Q: What does r2SCAN give for sodium replacing aluminum in ordered In0.5Al0.5P (P-4m2) (remark: this charge state isn't settled)?
A: The nearest-neighbour Na–Al distance, charge state +4 is 2.65 Å, the displacement of Na from the lattice site in charge state +4 is 2.64 Å, the nearest-neighbour Na–P distance, charge state -1 is 2.64 Å, the displacement of Na from the lattice site in charge state -1 is 0.22 Å, the nearest-neighbour Na–P distance, charge state -2 is 2.61 Å and the displacement of Na from the lattice site in charge state -2 is 0.03 Å.